First-principles data

InGa4NAs4 (space group Cm), (010) surface, 3.9 Å film by HSE (remark: doubtful: it includes the strain energy of another functional's geometry) => surface energy γ 0.36 J/m2